With r²SCAN, we obtain for Li2Mg3TiO6 (C2/m) an electron density-of-states effective mass of 2.5 m_e, an effective conduction band density of states (300 K) of 1e+20 cm⁻³, an E_CB2 − E_CB1 of 0.24 eV, a hole mass of 1.7 m_e, a density of states effective mass of holes of 2.3 m_e and a VB effective density of states at room temperature of 8.7e+19 cm⁻³.